First-principles data

1. bixbyite indium(III) oxide, Ga_In–Mo_In pair, charge +1, spin 1, on the In site with 6 O at a mean 2.18 Å and the In site with 6 O at a mean 2.19 Å, about C1 symmetry, nucleus: In with 6 O at 2.11 to 2.28 Å, 3.38 Å from the atom with the most spin: HSE06 (remark: the isotropic part lacks core polarization) smallest-magnitude principal value of the ¹¹⁵In hyperfine tensor 69.3 MHz, intermediate-magnitude principal value of the ¹¹⁵In hyperfine tensor 69.4 MHz, ¹¹⁵In hyperfine A-tensor eigenvalue with the largest absolute value 72.8 MHz